DFT results

Q: What does rev-vdW-DF2 give for IrCl(CO)3* on Al/Ir-terminated IrAl(110) precovered with 3.9 C2H5/nm² (periodic surface cell of 1.02 square nanometres)?
A: The shortest Ir–Al bond length between adsorbate and surface is 2.61 angstrom, the minimum Ir(ads)-Ir(surf) bond distance is 2.79 angstrom, the shortest C–Ir bond length between adsorbate and surface is 2.04 angstrom, the shortest Cl–Ir bond length between adsorbate and surface is 2.50 angstrom, the shortest Cl–Al bond length between adsorbate and surface is 2.71 angstrom and the longest Ir-C bond length in the adsorbate is 2.03 angstrom.